Q: What does r2SCAN give for Cd2Ge2As3P(101) surface (space group C2, no. 5) (remark: on (101), C next to Ge, H to P)?
A: The E_ads(dissociated CH4, adjacent fragments, r2SCAN) is -0.45 eV.

Task: estimate the r2SCAN result for GaCr4Te8(100) surface (space group F-43m, no. 216) (remark: on (100), nearest to Cr and Te).
Answer: E_ads(dissociated CH4, adjacent fragments, r2SCAN) 1.99 eV

Task: estimate the r2SCAN result for MnAl2Si(111) surface (space group P42/mnm, no. 136) (remark: on (111), C next to Al and Mn, H to Mn).
Answer: E_ads(dissociated CH4, adjacent fragments, r2SCAN) -0.07 eV

Q: What does r2SCAN give for monoclinic Ga2S3(010) surface (remark: on (010), C next to Ga, H to S)?
A: The E_ads(dissociated CH4, adjacent fragments, r2SCAN) is 0.64 eV.

Q: What does r2SCAN give for YbAgAl2(02-21) surface (space group R-3m, no. 166) (remark: on (02−21), nearest to Al)?
A: The E_ads(dissociated CH4, adjacent fragments, r2SCAN) is -0.52 eV.

Task: estimate the r2SCAN result for Ag2HgSnTe3S(010) surface (space group Cm, no. 8) (remark: on (010), C next to Ag, H to Te).
Answer: E_ads(dissociated CH4, adjacent fragments, r2SCAN) 1.72 eV

Q: What does r2SCAN give for the (110) surface of In5As3Se3 (space group Pmm2) (remark: on (110), C next to In, H to Se)?
A: The E_ads(dissociated CH4, adjacent fragments, r2SCAN) is 0.54 eV.

Q: What does r2SCAN give for the (10-10) surface of AcMg6Zn4 (space group P-6m2) (remark: on the Ac side of (10−10), C next to Ac, H to Ac, Mg and Zn)?
A: The E_ads(dissociated CH4, adjacent fragments, r2SCAN) is -0.27 eV.

Q: What does r2SCAN give for Sc12Ni5Al(100) surface (space group Immm, no. 71) (remark: on (100), C next to Sc, H to Ni and Sc)?
A: The E_ads(dissociated CH4, adjacent fragments, r2SCAN) is -1.48 eV.

Q: What does r2SCAN give for the (10-12) surface of BaCuP (space group P63/mmc) (remark: on (10−12), C next to Ba, H to P)?
A: The E_ads(dissociated CH4, adjacent fragments, r2SCAN) is 0.80 eV.

Q: What does r2SCAN give for YZr2Sn(010) surface (space group Cmcm, no. 63) (remark: on (010), next to Y)?
A: The E_ads(dissociated CH4, adjacent fragments, r2SCAN) is 0.95 eV.

Task: estimate the r2SCAN result for Sc6Os7Al16(111) surface (space group Fm-3m, no. 225) (remark: on the Sc side of (111), C next to Sc, H to Al and Sc).
Answer: E_ads(dissociated CH4, adjacent fragments, r2SCAN) -1.11 eV

Q: What does r2SCAN give for the (130) surface of AgPtAsS2 (space group Cmc21) (remark: on (130), C next to Pt, H to S)?
A: The E_ads(dissociated CH4, adjacent fragments, r2SCAN) is -0.24 eV.

Task: estimate the r2SCAN result for CuGaTeS(102) surface (space group I212121, no. 24) (remark: on (102), C next to Ga, H to S).
Answer: E_ads(dissociated CH4, adjacent fragments, r2SCAN) 0.04 eV

Task: estimate the r2SCAN result for the (11-20) surface of Ca4RuO6 (space group R-3c) (remark: on (11−20), C next to Ca, H to O).
Answer: E_ads(dissociated CH4, adjacent fragments, r2SCAN) 0.70 eV

Task: estimate the r2SCAN result for NaAu2Zn3(10-10) surface (space group P6/mmm, no. 191) (remark: on the NaZn side of (10−10), next to Zn).
Answer: E_ads(dissociated CH4, adjacent fragments, r2SCAN) 0.05 eV

Q: What does r2SCAN give for TmYPd(001) surface (space group Pnma, no. 62) (remark: on (001), C next to Tm and Y, H to Pd, Tm and Y)?
A: The E_ads(dissociated CH4, adjacent fragments, r2SCAN) is -0.80 eV.

Q: What does r2SCAN give for GdOs2Al2B(001) surface (space group P4/mmm, no. 123) (remark: on (001), next to Al and Gd)?
A: The E_ads(dissociated CH4, adjacent fragments, r2SCAN) is -1.31 eV.

Q: What does r2SCAN give for Nb3Ga2(211) surface (space group P4/mbm, no. 127) (remark: on (211), C next to Ga and Nb, H to Nb)?
A: The E_ads(dissociated CH4, adjacent fragments, r2SCAN) is -0.40 eV.

Q: What does r2SCAN give for MgIrIn4(100) surface (space group I4/mcm, no. 140) (remark: on (100), C next to Ir and Mg, H to Ir)?
A: The E_ads(dissociated CH4, adjacent fragments, r2SCAN) is 0.58 eV.

Q: What does r2SCAN give for ZrNbSn(001) surface (space group I4/mmm, no. 139) (remark: on (001), next to Zr)?
A: The E_ads(dissociated CH4, adjacent fragments, r2SCAN) is 0.66 eV.

Task: estimate the r2SCAN result for Ba2Zn4Sn3Si(103) surface (space group P4mm, no. 99) (remark: on the second side of (103), C next to Ba and Sn, H to Si).
Answer: E_ads(dissociated CH4, adjacent fragments, r2SCAN) 0.51 eV

Q: What does r2SCAN give for the (0001) surface of Hf2Al4C5 (space group R-3m) (remark: on (0001), C next to Al, H to C)?
A: The E_ads(dissociated CH4, adjacent fragments, r2SCAN) is 0.68 eV.

Task: estimate the r2SCAN result for Zr2Zn3Ga(111) surface (space group Fmmm, no. 69) (remark: on (111), next to Zn and Zr).
Answer: E_ads(dissociated CH4, adjacent fragments, r2SCAN) -0.35 eV